Simulation summary

Compound; Symmetry; Theory; Result
Cu6SnWSe8; F-43m; r²SCAN+rVV10; "calculated density 6.19 g cm⁻³; E_hull (compound itself excluded from the hull) -11 meV per atom; cohesive energy 3.99 eV/atom"
Ge8Se7S; P-1; r²SCAN+D4; "calculated density 5.12 g cm⁻³; E_hull (compound itself excluded from the hull) 20 meV per atom"
tetragonal TiMo2Sb; P4/nmm; r2SCAN; "calculated density 7.99 g cm⁻³; E_hull (compound itself excluded from the hull) 129 meV per atom; cohesive energy 4.78 eV/atom; Fermi-level density of states 0.56 per eV per atom"
xenotime-type scandium orthoarsenate; -; r2SCAN; "calculated density 4.41 g cm⁻³; E_hull (compound itself excluded from the hull) -117 meV per atom; cohesive energy 5.51 eV/atom"
monoclinic AgZnBeAlTe4; Pc; r²SCAN+rVV10; "calculated density 5.42 g cm⁻³; E_hull (compound itself excluded from the hull) 18 meV per atom; cohesive energy 3.24 eV/atom"
rhombohedral La2ZrBe4; R-3m; r²SCAN+rVV10; "calculated density 5.34 g cm⁻³; E_hull (compound itself excluded from the hull) 108 meV per atom; cohesive energy 4.36 eV/atom; Fermi-level density of states 0.21 per eV per atom"
trigonal K2SrO2; P-3m1; r²SCAN+rVV10; "calculated density 3.38 g cm⁻³; E_hull (compound itself excluded from the hull) 99 meV per atom; cohesive energy 3.74 eV/atom"
cubic Fe2AlGe; Fm-3m; r2SCAN; "calculated density 7.49 g cm⁻³; E_hull (compound itself excluded from the hull) 198 meV per atom; cohesive energy 4.17 eV/atom; Fermi-level density of states 0.57 per eV per atom"
Cs15Ca16RhI16Br32; Cm; r²SCAN0; calculated density 3.87 g cm⁻³
orthorhombic Li2Y14SnSi15; Pmm2; r2SCAN; "calculated density 4.31 g cm⁻³; E_hull (compound itself excluded from the hull) 28 meV per atom; cohesive energy 5.00 eV/atom; Fermi-level density of states 0.46 per eV per atom"
cubic Rb3Zn4InF12; Im-3m; r²SCAN+rVV10; "calculated density 5.23 g cm⁻³; E_hull (compound itself excluded from the hull) 18 meV per atom; cohesive energy 3.84 eV/atom"
monoclinic CuHgBe2GaTe5; P21; r²SCAN+rVV10; "calculated density 6.24 g cm⁻³; E_hull (compound itself excluded from the hull) 29 meV per atom"
cubic tripotassium hexafluorocuprate (K3CuF6); Ia-3; r2SCAN; "calculated density 2.82 g cm⁻³; E_hull (compound itself excluded from the hull) 68 meV per atom; cohesive energy 3.67 eV/atom"
orthorhombic K4NbAlAs4; I222; r²SCAN+rVV10; "calculated density 3.17 g cm⁻³; E_hull (compound itself excluded from the hull) -8 meV per atom; cohesive energy 3.34 eV/atom"
monoclinic In15GeTe8S16; Cm; HSEsol; calculated density 4.46 g cm⁻³
rhombohedral Sr2PbSnTe4; R-3m; r²SCAN+rVV10; "calculated density 5.94 g cm⁻³; E_hull (compound itself excluded from the hull) 44 meV per atom; cohesive energy 3.73 eV/atom"